When an α-In$_2$Se$_3$-type monolayer of AlInTe$_3$ (Te-Al-Te-In-Te from the bottom) (reversed form (fourfold metal above) on the polar form's lattice, polar form being the one with its fourfold metal below) is calculated with DFT (PBEsol) (remark: not checked against measurements; the gap closes away from the polar form, so it's sensitive to the k-mesh), the energy relative to the polar form is -72.70 meV per 5-atom cell. We ran HISS on Sb on a lattice site adjacent to Bi on a lattice site in diamond cubic Si in Fd-3m (spin magnetic moments of 0 and 1 μB in charge states +2 and +1, respectively) (remark: the pair isn't bound at some charges; such barriers missed their lab check, and real ones can be far lower) and found that its Marcus capture barrier (electron capture at charge +2) is 0.75 eV. When a vanadium atom occupying a Ti lattice site in rutile O$_2$Ti in P4$_2$/mnm (charge -1, spin 1, about D2h symmetry, nucleus: V with 6 O at 2.00 to 2.01 Å, part of the defect and with the most spin) is calculated with r2SCAN on HSE06 geometries (remark: transition-metal guests' couplings missed their lab check; the orbital term is left out, and may be large), the isotropic ⁵¹V hyperfine coupling a is -89.2 MHz and the axial ⁵¹V hyperfine coupling b (A∥ = a + 2b) is 26.3 MHz. When a Co atom occupying a Si lattice site in zincblende GeSi in F-43m (an ordered alloy, charge 0, spin 1/2, about C3v symmetry, nucleus: Ge with 3 Si at 2.39 to 2.41 Å and 1 Co at 2.40 Å, 2.4 Å from the atom with the most spin, mean of 3 alike) is calculated with hybrid DFT (HSE06) (remark: may be spin-contaminated), the net spin on the atom (in its Voronoi cell) is -0.156 electrons, the net s spin on the atom (in its PAW sphere) is -0.010 electrons, the net p spin on the atom (in its PAW sphere) is -0.109 electrons and the net d spin on the atom (in its PAW sphere) is 0.001 electrons. We ran r2SCAN with semicore states on an In atom (bonded to 5 O at 2.04 to 2.24 Å) in amorphous indium zinc oxide with an atomic In:Zn ratio of 5:1 (non-defective cell, melt-quench realization 4) (remark: such values missed their lab check, which had only other elements; a learned potential made the glass) and found that its quadrupole coupling C_Q of ¹¹⁵In is 101 MHz. We ran r2SCAN+rVV10 on the reaction N-H* + Zr(MeCp)2Me(OMe) → N-Zr(MeCp)2(OMe)* + CH4 (first ligand exchange) on β-Si$_3$N$_4$(0001) with NH$_2$ at 6.0 × 10¹⁴ cm⁻² and NH at 6.0 × 10¹⁴ cm⁻² (1.50 nm² surface cell) (remark: not checked against measurements) and found that its adsorption energy before reaction (negative if bound) is -0.79 eV, its reaction energy (from the separated reactants to the separated products) is -1.13 eV, its reaction energy (from the separated reactants to the separated products, at the best site found) is -1.43 eV, its reaction energy (from the separated reactants to the adsorbed products, before desorption) is -1.30 eV and its desorption energy of the gaseous product is 0.18 eV. When a Mo atom (bonded to 3 C, and to O and 3 Ru of the surface) of intact adsorbed Mo(C6H6)2 on Ru(0001)-(2×2) with 0.25 ML of O in hcp sites (coverage 0.99 × 10¹⁴ cm⁻²) is calculated with RPBE ΔSCF on r2SCAN+rVV10 geometries (remark: not checked against measurements; partly dissociated, with a bond stretched by over 18%; at best metastable, as a reacted form is lower; a bond of the surface opens; less sure for a transition metal in a compound), the core-level Mo 3d5/2 binding-energy shift (relative to Mo bonded to 12 C in gaseous Mo(C6H6)2, after adding the adsorbate-free surface's work function) is 0.59 eV. When the reaction O-H* + AlBr3 → O-AlBr2* + HBr (first ligand exchange) on hydroxylated monoclinic HfO2(-111), with 2.3 terminal OH and 2.3 bridging OH per nm² (1.31 nm² cell) is calculated with r2SCAN+rVV10, the highest occupied level of the slab (before the step, relative to vacuum) is -7.02 eV and the lowest unoccupied level of the slab (before the step, relative to vacuum) is -2.18 eV. We ran DFT (r2SCAN) on an In atom (neighbours O at 2.08, 2.09, 2.13, 2.21, 2.21 and 2.64 Å; nearest metal Ga at 3.25 Å; 2.59 Å from the defect) at interstitial H (charge +1; as a hydroxyl; nearest metals Ga at 2.2 Å, In at 2.6 Å, In at 2.6 Å, In at 2.7 Å and In at 2.7 Å) in amorphous In-Ga oxide (In:Ga = 3:1) (remark: not checked against measurements; a learned potential made the glass; without the cell's charged background, about 0.2 eV higher per unit of positive charge; with the core hole its sign may differ) and found that its initial-state In 1s binding-energy shift (relative to its element's mean in the defect-free film) is 0.27 eV and its initial-state In 1s binding-energy shift (relative to the same atom without the defect) is 0.29 eV. We ran DFT (r2SCAN) on ordered S-for-Ge substitution (1 per 16 Ge sites) in Ge in Fd-3m (electrically neutral R3m cell of Ge$_{15}$S, tensile test along [111], fully relaxed apart from the imposed strain) and found that its volume change (at 1% tensile strain) is 0.5 %, its volume change (at 2.5% tensile strain) is 1.1 %, its volume change (at 5% tensile strain) is 2.5 %, its volume change (at 7.5% tensile strain) is 4.2 %, its volume change (at 10% tensile strain) is 6.0 % and its volume change (at 12.5% tensile strain) is 7.8 %. We ran r2SCAN+rVV10 on the polar Pca2₁ phase of HfO$_2$ with 6.25 cat.% Y and 3.12 cat.% Mo (fully relaxed, one Hf$_{29}$Y$_2$MoO$_{64}$ special quasirandom structure (SQS), single-domain, x_1 along the long axis and x_3 along P, with P referenced to fluorite) (remark: not checked against measurements) and found that its elastic constant C11 is 377 GPa, its elastic constant C22 is 397 GPa, its elastic constant C33 is 389 GPa, its elastic constant C23 is 129 GPa, its elastic constant C13 is 112 GPa and its elastic constant C12 is 144 GPa. We ran B3LYP-D4/C-PCM on the third intermediate in the aqueous cleavage of the Si-Si bond of Si(OH)F-Si on an edge of a ten-atom cage cut from silicon and capped with H, as on a (100) face (a cluster model of silicon) by acid hydrolysis with H3O⁺ (3 further explicit waters, etchant at 1 mol/L, associative path; at this point: with the bond broken and a new group on the center) and found that its Si-Si distance (bond to the leaving group) is 4.006 Å.